SevenNet-l3i5 (machine-learned potential) run on ilmenite-type NbLiO3 finished: ΔE relative to P4mm = -41.46 meV atom⁻¹